DFT results

monoclinic Au$_4$Ga$_2$InMgY$_8$ in P2/m | N12 (remark: doubtful: it includes the strain energy of another functional's geometry) | excess enthalpy over a mechanical mixture of R$\bar{3}$m Y$_4$Au$_2$InGa and R$\bar{3}$m Y$_4$Au$_2$MgGa -1.387 meV/atom